Computed values

* InGaZnO₄ (R3m) with [Y_Ga] = 7.7×10²⁰ cm⁻³ (6.25% of all Ga sites), crystalline, separate Ga and Zn layers, periodic dopants (q = 0), undoped r2SCAN cell, w/o SOC: TASK on r2SCAN geometries (remark: not checked against measurements) CB velocity ratio (doped/undoped, corrected for zone folding, at the E_F expected for 1 e⁻ per dopant) 0.99, conduction-band unfolding weight at the nominal Fermi energy for one electron per impurity 97 %, proportion of conduction-band wavefunction weight on Y sites at E_F assuming one electron per dopant 0.6 %, fraction of the conduction band on the replaced host atom prior to doping, at the filling level for one electron per dopant 1.1 %
* hexagonal 2H-MoSe₂ (P63/mmc) with Mo sites 4.17% occupied by Nb (6.7×10²⁰ dopants/cm³), bulk layered host at its undoped r2SCAN+rVV10 lattice constants, regularly spaced neutral dopants, without spin-orbit effects: LAK on r2SCAN+rVV10 geometries (remark: not checked against measurements) Fermi velocity relative to that of the undoped band, corrected for supercell zone folding 0.95, unfolded spectral weight at the Fermi wave vector k_F 81 %, fraction of the band's weight on niobium at the Fermi surface 5.9 %, percentage contribution of the replaced atom to the undoped band at the Fermi level 3.2 %
* heavily As-doped Si₃Ge (P-4m2) with 2.08% substitution on the Si sublattice (7.5×10²⁰ cm⁻³), ordered alloy, periodic array of neutral dopants, site beside 2 Si and 2 Ge, at the undoped r2SCAN lattice, site symmetry mm2, no spin-orbit coupling: LAK on r2SCAN geometries (remark: not checked against measurements; another form is close in energy, and other methods may prefer it) Fermi velocity relative to that of the undoped band, corrected for supercell zone folding 0.98, unfolded spectral weight at the Fermi wave vector k_F 90 %, fraction of the band's weight on arsenic at the Fermi surface 5.4 %, percentage contribution of the replaced atom to the undoped band at the Fermi level 1.5 %
* In2O3 (Ia-3) with Nb on 6.25% of the In sites (1.9×10²¹ cm⁻³), periodic array of neutral dopants, site beside 6 O, at the undoped r2SCAN lattice, site symmetry 2, no spin-orbit coupling: LAK on r2SCAN geometries (remark: not checked against measurements; another form is close in energy, and other methods may prefer it) Fermi velocity relative to that of the undoped band, corrected for supercell zone folding 0.84, unfolded spectral weight at the Fermi wave vector k_F 80 %, fraction of the band's weight on niobium at the Fermi surface 12 %, percentage contribution of the replaced atom to the undoped band at the Fermi level 3.4 %
* GaAs:C (F-43m, N_C = 3.4×10²⁰ cm⁻³, 1.56% of As sites), neutral dopants arranged periodically, fixed undoped r2SCAN cell, without spin-orbit interaction: r²SCAN (remark: not checked against measurements) Fermi velocity relative to that of the undoped band, corrected for supercell zone folding 0.98, unfolded spectral weight at the Fermi wave vector k_F 99 %, fraction of the band's weight on carbon at the Fermi surface 0.9 %, percentage contribution of the replaced atom to the undoped band at the Fermi level 1.1 %
* ZnO (P63mc) with Mg on 6.25% of the Zn sites (2.6×10²¹ cm⁻³), periodic array of neutral dopants, at the undoped r2SCAN lattice, no spin-orbit coupling: HSE06 on r2SCAN geometries (remark: not checked against measurements) CB velocity ratio (doped/undoped, corrected for zone folding, at the E_F expected for 1 e⁻ per dopant) 1, conduction-band unfolding weight at the nominal Fermi energy for one electron per impurity 99 %, proportion of conduction-band wavefunction weight on Mg sites at E_F assuming one electron per dopant 0.8 %, fraction of the conduction band on the replaced host atom prior to doping, at the filling level for one electron per dopant 2.7 %
* 3C-SiC:Ge (F-43m, [Ge] = 3.0×10²¹ cm⁻³, 6.25% of Si sites), neutral dopants arranged periodically, fixed undoped r2SCAN cell, without spin-orbit interaction: TASK on r2SCAN geometries (remark: not checked against measurements) CB velocity ratio (doped/undoped, corrected for zone folding, at the E_F expected for 1 e⁻ per dopant) 0.99, conduction-band unfolding weight at the nominal Fermi energy for one electron per impurity 99 %, proportion of conduction-band wavefunction weight on Ge sites at E_F assuming one electron per dopant 5.7 %, fraction of the conduction band on the replaced host atom prior to doping, at the filling level for one electron per dopant 4.7 %
* W-doped In₂O₃ (Ia-3, 9.5×10²⁰ cm⁻³, 3.12% of In sites substituted), neutral dopant in a periodic supercell, site coordinated by 6 O, undoped r2SCAN lattice parameters, site symmetry 2, without SOC: TASK on r2SCAN geometries (remark: not checked against measurements; another form is close in energy, and other methods may prefer it) Fermi velocity relative to that of the undoped band, corrected for supercell zone folding 0.97, unfolded spectral weight at the Fermi wave vector k_F 97 %, fraction of the band's weight on tungsten at the Fermi surface 0.9 %, percentage contribution of the replaced atom to the undoped band at the Fermi level 1.7 %
* Hf-doped InGaZnO₄ (R3m, 25% of In sites substituted, 3.1×10²¹ cm⁻³), crystalline, separate Ga and Zn layers, periodic dopants (q = 0), undoped r2SCAN cell, w/o SOC: HSE06 on r2SCAN geometries (remark: not checked against measurements) Fermi velocity relative to that of the undoped band, corrected for supercell zone folding 0.98, unfolded spectral weight at the Fermi wave vector k_F 92 %, fraction of the band's weight on hafnium at the Fermi surface 3.7 %, percentage contribution of the replaced atom to the undoped band at the Fermi level 5.7 %
* GaAs (space group F-43m) doped with Ge to 1.4×10²¹ cm⁻³ (6.25% substitution of As), neutral dopants arranged periodically, fixed undoped r2SCAN cell, without spin-orbit interaction: r²SCAN (remark: not checked against measurements) Fermi velocity relative to that of the undoped band, corrected for supercell zone folding 1.03, unfolded spectral weight at the Fermi wave vector k_F 78 %, fraction of the band's weight on germanium at the Fermi surface 12 %, percentage contribution of the replaced atom to the undoped band at the Fermi level 4.5 %
* diamond-structure Ge (Fd-3m) in which C replaces 0.463% of the atoms (N_C = 2.0×10²⁰ cm⁻³), non-SOC calculation, ordered array of neutral impurities, host at its undoped r2SCAN lattice constants, conduction band edge defined at L: LAK on r2SCAN geometries (remark: not checked against measurements) CB velocity ratio (doped/undoped, corrected for zone folding, at the E_F expected for 1 e⁻ per dopant) 0.96, conduction-band unfolding weight at the nominal Fermi energy for one electron per impurity 86 %, proportion of conduction-band wavefunction weight on C sites at E_F assuming one electron per dopant 2.1 %, fraction of the conduction band on the replaced host atom prior to doping, at the filling level for one electron per dopant 0.5 %
* In2O3 (Ia-3) with Sc on 6.25% of the In sites (1.9×10²¹ cm⁻³), periodic array of neutral dopants, site beside 6 O, at the undoped r2SCAN lattice, site symmetry 2, no spin-orbit coupling: LAK on r2SCAN geometries (remark: not checked against measurements; another form is close in energy, and other methods may prefer it) CB velocity ratio (doped/undoped, corrected for zone folding, at the E_F expected for 1 e⁻ per dopant) 0.97, conduction-band unfolding weight at the nominal Fermi energy for one electron per impurity 96 %, proportion of conduction-band wavefunction weight on Sc sites at E_F assuming one electron per dopant 1.5 %, fraction of the conduction band on the replaced host atom prior to doping, at the filling level for one electron per dopant 3.4 %
* P63mc 4H-SiC with 2.78% P occupancy of the Si sublattice (1.3×10²¹ cm⁻³), neutral dopant in a periodic supercell, quasi-cubic site with 4 C neighbors, undoped r2SCAN lattice parameters, 3m site symmetry, without SOC: HSE06 on r2SCAN geometries (remark: not checked against measurements; another form is close in energy, and other methods may prefer it) Fermi velocity relative to that of the undoped band, corrected for supercell zone folding 0.98, unfolded spectral weight at the Fermi wave vector k_F 96 %, fraction of the band's weight on phosphorus at the Fermi surface 4.9 %, percentage contribution of the replaced atom to the undoped band at the Fermi level 1.9 %
* heavily Al-doped Si₃Ge (P-4m2) with 1.56% substitution on the Ge sublattice (1.9×10²⁰ cm⁻³), ordered alloy supercell, periodic charge-neutral doping, pristine r2SCAN lattice constants, SOC not included: LAK on r2SCAN geometries (remark: not checked against measurements) Fermi velocity relative to that of the undoped band, corrected for supercell zone folding 0.97, unfolded spectral weight at the Fermi wave vector k_F 81 %, fraction of the band's weight on aluminum at the Fermi surface 1.9 %, percentage contribution of the replaced atom to the undoped band at the Fermi level 0.5 %
* GaN:Ge (P6₃mc) with [Ge] = 6.1×10²⁰ cm⁻³ (1.39% of Ga sites), neutral dopants arranged periodically, fixed undoped r2SCAN cell, without spin-orbit interaction: r²SCAN (remark: not checked against measurements) Fermi velocity relative to that of the undoped band, corrected for supercell zone folding 1, unfolded spectral weight at the Fermi wave vector k_F 98 %, fraction of the band's weight on germanium at the Fermi surface 1.4 %, percentage contribution of the replaced atom to the undoped band at the Fermi level 0.5 %
* hexagonal SiC (4H, P6₃mc) containing 7.6×10²⁰ N atoms/cm³ in place of 1.56% of the C atoms, neutral dopant in a periodic supercell, quasi-cubic site with 4 Si neighbors, undoped r2SCAN lattice parameters, 3m site symmetry, without SOC: HSE06 on r2SCAN geometries (remark: not checked against measurements; another form is close in energy, and other methods may prefer it) Fermi velocity relative to that of the undoped band, corrected for supercell zone folding 1.01, unfolded spectral weight at the Fermi wave vector k_F 96 %, fraction of the band's weight on nitrogen at the Fermi surface 3.6 %, percentage contribution of the replaced atom to the undoped band at the Fermi level 0.7 %
* P-4m2 phase of Si₃Ge in which antimony substitutes for 4.17% of the silicon atoms (1.5×10²¹ dopants per cm³), ordered alloy, periodic array of neutral dopants, site beside 2 Si and 2 Ge, at the undoped r2SCAN lattice, site symmetry mm2, no spin-orbit coupling: TASK on r2SCAN geometries (remark: not checked against measurements; another form is close in energy, and other methods may prefer it) Fermi velocity relative to that of the undoped band, corrected for supercell zone folding 0.99, unfolded spectral weight at the Fermi wave vector k_F 96 %, fraction of the band's weight on antimony at the Fermi surface 8.2 %, percentage contribution of the replaced atom to the undoped band at the Fermi level 3.0 %
* GaAs (space group F-43m) doped with Zn to 1.4×10²¹ cm⁻³ (6.25% substitution of Ga), neutral dopants arranged periodically, fixed undoped r2SCAN cell, without spin-orbit interaction: LAK on r2SCAN geometries (remark: not checked against measurements) Fermi velocity relative to that of the undoped band, corrected for supercell zone folding 0.99, unfolded spectral weight at the Fermi wave vector k_F 88 %, fraction of the band's weight on zinc at the Fermi surface 4.7 %, percentage contribution of the replaced atom to the undoped band at the Fermi level 1.8 %
* hexagonal 2H-WS₂ (P63/mmc) with W sites 4.17% occupied by Nb (7.7×10²⁰ dopants/cm³), bulk layered host at its undoped r2SCAN+rVV10 lattice constants, regularly spaced neutral dopants, without spin-orbit effects: LAK on r2SCAN+rVV10 geometries (remark: not checked against measurements) Fermi velocity relative to that of the undoped band, corrected for supercell zone folding 0.98, unfolded spectral weight at the Fermi wave vector k_F 90 %, fraction of the band's weight on niobium at the Fermi surface 6.4 %, percentage contribution of the replaced atom to the undoped band at the Fermi level 2.9 %
* InAs (space group F-43m) doped with Ga to 1.1×10²¹ cm⁻³ (6.25% substitution of In), neutral dopant repeated periodically, cell clamped at the dopant-free r2SCAN+rVV10 lattice, SO coupling ignored: HSE06 on r2SCAN geometries (remark: not checked against measurements) CB velocity ratio (doped/undoped, corrected for zone folding, at the E_F expected for 1 e⁻ per dopant) 1, conduction-band unfolding weight at the nominal Fermi energy for one electron per impurity 98 %, proportion of conduction-band wavefunction weight on Ga sites at E_F assuming one electron per dopant 4.1 %, fraction of the conduction band on the replaced host atom prior to doping, at the filling level for one electron per dopant 3.3 %
* heavily C-doped Si₃Ge (P-4m2) with 3.12% substitution on the Ge sublattice (3.8×10²⁰ cm⁻³), ordered alloy supercell, periodic charge-neutral doping, pristine r2SCAN lattice constants, SOC not included: TASK on r2SCAN geometries (remark: not checked against measurements) CB velocity ratio (doped/undoped, corrected for zone folding, at the E_F expected for 1 e⁻ per dopant) 0.98, conduction-band unfolding weight at the nominal Fermi energy for one electron per impurity 92 %, proportion of conduction-band wavefunction weight on C sites at E_F assuming one electron per dopant 2.4 %, fraction of the conduction band on the replaced host atom prior to doping, at the filling level for one electron per dopant 1.3 %
* P-4m2 phase of Si₃Ge in which arsenic substitutes for 4.17% of the silicon atoms (1.5×10²¹ dopants per cm³), ordered alloy, periodic array of neutral dopants, site beside 2 Si and 2 Ge, at the undoped r2SCAN lattice, site symmetry mm2, no spin-orbit coupling: TASK on r2SCAN geometries (remark: not checked against measurements; another form is close in energy, and other methods may prefer it) Fermi velocity relative to that of the undoped band, corrected for supercell zone folding 0.96, unfolded spectral weight at the Fermi wave vector k_F 90 %, fraction of the band's weight on arsenic at the Fermi surface 7.5 %, percentage contribution of the replaced atom to the undoped band at the Fermi level 3.0 %
* InGaZnO₄ (R3m) with [F_O] = 7.7×10²⁰ cm⁻³ (1.56% of all O sites), crystal with Ga and Zn in separate layers, periodic array of neutral dopants, site beside 1 Ga and 3 Zn, at the undoped r2SCAN lattice, site symmetry 3m, no spin-orbit coupling: r²SCAN (remark: not checked against measurements; another form is close in energy, and other methods may prefer it) Fermi velocity relative to that of the undoped band, corrected for supercell zone folding 1, unfolded spectral weight at the Fermi wave vector k_F 99 %, fraction of the band's weight on fluorine at the Fermi surface 0.4 %, percentage contribution of the replaced atom to the undoped band at the Fermi level 0.7 %
* InGaZnO4 (R3m) with Hf on 11.1% of the Ga sites (1.4×10²¹ cm⁻³), crystal with Ga and Zn in separate layers, periodic array of neutral dopants, at the undoped r2SCAN lattice, no spin-orbit coupling: TASK on r2SCAN geometries (remark: not checked against measurements) Fermi velocity relative to that of the undoped band, corrected for supercell zone folding 0.99, unfolded spectral weight at the Fermi wave vector k_F 97 %, fraction of the band's weight on hafnium at the Fermi surface 1.1 %, percentage contribution of the replaced atom to the undoped band at the Fermi level 2.1 %